| Formula | Symmetry | System | Functional | Defect formation energy [eV] |
|---|---|---|---|---|
| GeSi₃O₈ | P2/m, monoclinic | neutral Ge vacancy, 48-atom supercell, referenced to the pure elements | GGA-PBE | 10.1 |